Simulation summary

crystal	space group	functional	bulk modulus B [GPa]
Al1 C2 Nb4 P1	P-6m2	PBEsol	204